DFT results

compound  space group  case  functional  remark  substitutional energy [eV]
rhombohedral ZrP  R3m, rhombohedral  point defect As_P (site 2 of 2), 1 in 14  AM05  doubtful: it includes the strain energy of another functional's geometry  0.79
Zn6SeTe5  Cm  Au substituting for Zn (site 3 of 6), 1 in 18  PET-MAD-S 1.6+D3(BJ) (machine-learned potential)  -  1.74
orthorhombic MgSc2In  Cmcm, orthorhombic  point defect Cd_In, 1 in 12  r²SCAN  -  0.65
ZrNbV4  F-43m  Sc substituting for Zr, 1 in 4  GGA-PBEsol  -  0.75
Hf2Ti2S5Se3  P3m1  V substituting for Hf (site 1 of 2), 1 in 8  rVV10  -  2.21
cubic Sc3AlO  Pm-3m, cubic  point defect Ga_Al, 1 in 8  optB88-vdW  doubtful: it includes the strain energy of another functional's geometry  -0.24
orthorhombic Ba3Pb5  Cmcm, orthorhombic  point defect Ga_Pb (11-fold site), 1 in 20  HSE  -  0.24
YNi2Zn3  P6/mmm  Hf substituting for Y, 1 in 6  SevenNet-l3i5 (machine-learned potential)  -  0.77
hexagonal CaSO4  P6422, hexagonal  vanadium incorporated on the S sublattice, 1 in 6  r2SCAN+D3(BJ)  -  0.01
trigonal Al6P2As3Sb  P3m1, trigonal  point defect Te_As (site 3 of 3), 1 in 12  DFT-LDA  doubtful: it includes the strain energy of another functional's geometry  1.10
tetragonal Ga3AlAs4  P-4m2, tetragonal  point defect Se_As (next to 2 Al and 2 Ga), 1 in 16  PET-MAD-S 1.6+D3(BJ) (machine-learned potential)  -  -0.25
Y8ZnAl2  P-1  Sr substituting for Y (next to 2 Al, 10 Y and 1 Zn), 1 in 24  r²SCAN  -  0.70